{"formula": "In3PAs2", "sg": "Pm, monoclinic", "xc": "HSE06", "ΔEf [eV atom⁻¹]": -0.35}
{"formula": "Y2Si2O7", "sg": "P21/m", "case": "Ti substituting for Y, 1 in 8", "xc": "r²SCAN+D3(BJ)-ATM", "net spin magnetic moment per cell [μ_B]": 1, "largest atomic spin magnetic moment [μ_B]": 0.782}
{"formula": "Zn6S3Se2Te", "sg": "P3m1", "case": "neutral S vacancy (site 3 of 3), 36-atom cell, from the pure elements", "xc": "MACE-MPA-0 (machine-learned potential)", "energy of formation [eV]": 3.59}
{"formula": "Sc4BiTe3", "sg": "I4/mmm, tetragonal", "case": "In on the Bi site, substitution level 1/4", "xc": "r²SCAN", "ΔE_sub [eV]": 0.58}